DFT results

1. Al3AuCu3GaO8 (space group R-3m, No. 166): DD-r2SCANH with spin-orbit coupling calculated band gap E_g 3.20 eV
2. rock-salt MgTe: r2SCAN+rVV10 G 35 GPa, E 86 GPa
3. ordered Mg0.8Zn0.2O (space group I4/mmm, No. 139): HSE06 calculated lowest direct bandgap 5.49 eV, ρ_calc 4.29 g/cm^3, E_compound − E_competing phases 26 meV/atom
4. N2OZr6 (space group Pnnm, No. 58): r²SCAN cell volume per atom 16.1 A^3/atom
5. NbP (space group P-6m2): r²SCAN formation energy -1.10 eV/atom
6. BaCu3O4 (space group Cmmm, No. 65), (001) face: r2SCAN+U+rVV10 IP 2.57 eV
7. Cd3P2Se2Th (space group R3m, No. 160): r2SCAN+rVV10 cell volume per atom 27.1 A^3/atom
8. w-BN (space group P63mc), (10-10) surface: r2SCAN+rVV10 γ_surf 2.49 J/m²
9. Cu2MgNa2Te4Zn (space group Pm, No. 6): HSE06 with spin-orbit coupling difference between the direct and fundamental band gaps (HSE06+SOC) 0.00 eV, E_g(HSE06) − E_g(HSE06+SOC) 0.22 eV
10. Zr3SbO8 (space group P1): r²SCAN formation energy -3.14 eV/atom
11. C2TaU (space group Pnma, No. 62), (212) face: r²SCAN electron work function 3.39 eV
12. NaGdO2 (space group I41/amd): r²SCAN total magnetic moment per atom 0.00 μB per atom
13. Tl2CuAsO4 (space group P21): r²SCAN formation energy -1.07 eV/atom
14. ClLa15MoO16S8Se3 (space group Pm, No. 6): r²SCAN ρ_calc 5.44 g/cm^3, E_compound − E_competing phases 104 meV/atom, atomisation energy per atom 6.25 eV/atom
15. CaFe4Pt2 (space group P42/mnm, No. 136), elements: metals: r²SCAN lowest E_f (antisite pair) 1.08 eV
16. BeCaF4O4SSr (space group I-4m2, No. 119): HSE06 calculated band gap E_g 8.26 eV
17. GdNbO48Sn22 (space group Cmm2, No. 35): HSE06 calculated band gap E_g 3.04 eV
18. ZnSc4Hf(AsO4)6 (space group C2/m): r²SCAN ρ_calc 4.45 g/cm^3, atomisation energy per atom 5.29 eV/atom
19. AsGe2Tc3 (space group P212121, No. 19), (001) face: r²SCAN (remark: on the Tc side of (001), O next to Tc, H to Ge) dissociation barrier of adsorbed H2O (r2SCAN) 0.75 eV
20. CoSn (space group P63/mmc, No. 194): r²SCAN B_0 116 GPa
21. Ba3NiO4 (space group R-3c, No. 167): r²SCAN ρ_calc 6.02 g/cm^3, E_compound − E_competing phases 40 meV/atom, atomisation energy per atom 5.14 eV/atom
22. Ca2NiSi3 (space group Fddd), (001) surface, no spin: r²SCAN electron work function 1.94 eV
23. IrRhSb (space group Pnma, No. 62): r²SCAN G 54 GPa, E 147 GPa
24. Cd2F6Hg (space group P-6, No. 174): r2SCAN+rVV10 B_0 126 GPa